First-principles data

Au1 Lu2 O6 Sc1 [P1̄, No. 2] by hybrid DFT (HSE06) → calculated lowest direct bandgap 3.651 eV, optical transition energy (median) 9.462 eV
Heusler TiFe₂Sn [Fm3̄m, No. 225] by hybrid DFT (HSE06) → calculated lowest direct bandgap 1.637 eV
YBrClI [P-1], +1% uniaxial strain along [010] by RS-DDH → calculated lowest direct bandgap 4.315 eV
Ca2AuO2Cl [R-3m], +2% biaxial strain in the (0001) plane, other dimensions held by hybrid DFT (HSE06) → calculated lowest direct bandgap 4.134 eV, elastic strain energy 6.902 meV atom⁻¹, average in-plane normal stress (+ tensile, − compressive) 2.782 GPa
Ag1 Ba2 F2 Li1 Te2 [P4̄m2, No. 115] by hybrid DFT (HSE06) → calculated lowest direct bandgap 2.911 eV
N3 Nb1 Sr2 [C2/c, No. 15], ε_biax = +1% in the (001) plane by M08-HX → calculated lowest direct bandgap 5.746 eV
Mg6 Se1 Te5 [C2/m, No. 12], shear strain of +3.6% between the [001] and [010] directions by DFT-PBEsol → calculated lowest direct bandgap 0.533 eV
Mg1 O2 Sn1 [Imma, No. 74], at the lattice parameters of CdSnO₂ by HSE06+D3 → calculated lowest direct bandgap 2.739 eV
Cd3 Pb1 Se1 Te3 [P3m1, No. 156], at the lattice parameters of Cd₃HgSeTe₃ by DFT-PBEsol → calculated lowest direct bandgap 0.794 eV
As2 Ga5 P3 [C2, No. 5], -3% (010) biaxial strain, out-of-plane dimension fixed by DFT-PBEsol → calculated lowest direct bandgap 1.668 eV [experiment: GaP0.6As0.4 (alloy, F-43m): smallest direct gap = 2.16 eV (polycrystal, 1e+17 carriers per cm³, 300 K, electroreflectance)]
n-decane (C₁₀H₂₂), at 2 gigapascals by CAM-B3LYP → calculated lowest direct bandgap 11.63 eV
Cd2 Mg1 O5 Zn2 [P1, No. 1], ε_biax = -3% in the (001) plane by hybrid DFT (HSE06) → calculated lowest direct bandgap 1.915 eV
Cd1 H10 K6 Zn1 [I4̄2m, No. 121] by HSE06@PBE → calculated lowest direct bandgap 4.716 eV
rhombohedral BiFeO3 [R3c] by DFT-PBEsol → calculated lowest direct bandgap 0.859 eV
C10H14O4Pt [P-1], +0.5% biaxial strain in the (001) plane by hybrid DFT (HSE06) → calculated lowest direct bandgap 3.655 eV
Ba1 Ge1 Li2 S1 Se3 [P1, No. 1] by hybrid DFT (HSE06) → calculated lowest direct bandgap 2.517 eV, mh* (harmonic average over directions) 0.782 m0